DFT results

compound	space group	case	theory	remark	result
ZrGeSiN4	I2_12_12_1, no. 24	-	hybrid DFT (HSE06)	-	calculated maximum bandgap in the neighbourhood of the Fermi energy 3.760 eV; calculated energy separation between the highest filled and lowest empty states 3.760 eV
GaAl4B3P8	Cm	neutral Ga interstitial, 32-atom cell, from the pure elements	DFT (LDA)	doubtful: it includes the strain energy of another functional's geometry	defect formation energy 2.6 eV
Cs2PdHgBr6	I4/mmm	neutral Hg-on-Cs antisite, 40-atom cell	DFT (r2SCAN)	-	calculated maximum bandgap in the neighbourhood of the Fermi energy 0.919 eV; calculated energy separation between the highest filled and lowest empty states 0.296 eV
Hf2RhAu3	P4mm, no. 99	-	DFT (r2SCAN)	-	average DOS within approximately ±0.2 eV of the Fermi level 0.423 states/eV per atom
Co5Pt4Ni4 (110) surface	I4/m, no. 87	13.0-Å-thick slab	DFT (r2SCAN)	-	magnetic moment 1.1 Bohr magnetons per atom
RhCo	P2/m, no. 10	-	DFT (PBEsol)	-	cell length a 4.412 Å; cell parameter along the b axis 2.612 Å; c 6.308 Å; volumetric mass density 11.09 g/cm3; average nearest-neighbor distance 2.522 Å; ∠(a, c) of the conventional cell 91.29 degrees
Zr6PdBi2	P31m, no. 157	-	hybrid DFT (HSE06)	-	average DOS within approximately ±0.4 eV of the Fermi level 0.525 states/eV per atom
BiSb3S2Se2Te2	Cm, no. 8	-	r2SCAN+rVV10	doubtful: it includes the strain energy of another functional's geometry	enthalpy of formation -0.3 eV atom⁻¹
Mg2SiO4	Cmc21	Nb substituting for Mg (4-fold site), 1 in 12	DFT (PBEsol)	-	total magnetic moment per cell 1.062 μB; max. atomic spin moment ms 0.602 μB
Ga3AlP4	I-42m, no. 121	Sn incorporated on the P sublattice (Sn_P), sublattice concentration 1/16	DFT (LDA)	doubtful: it includes the strain energy of another functional's geometry	substitution energy 2.2 eV
CaBi2ZrO6	R3, no. 146	Cd incorporated on the Bi sublattice (Cd_Bi) (site 2 of 2), sublattice concentration 1/8	HISS	-	calculated maximum bandgap in the neighbourhood of the Fermi energy 4.309 eV; calculated energy separation between the highest filled and lowest empty states 0.000 eV; total magnetic moment per cell 1 μB; max. atomic spin moment ms 0.088 μB
MgHgI2	R-3m	(11-20) surface, 10.2 Å film	optPBE-vdW	doubtful: it includes the strain energy of another functional's geometry	surface energy 0.2 J/m^2